Simulation summary

Formula, Symmetry, Case, Functional, Surface formation energy [J/m^2]
CaFeOSe(013) surface, Pnma, terminated by O over Fe, DFT (r2SCAN), 0.47
MgCd2Se3, Imm2, "(100) surface, ending in MgCd2Se3 over MgCd2Se3", r2SCAN+rVV10, 0.53
BaCoRhGe2, I-4m2, "(001) surface, ending in half a plane of Ba over Ge", DFT (r2SCAN), 0.80
YNiSn(100) surface, Pnma, terminated by Y over NiSn, DFT (r2SCAN), 1.39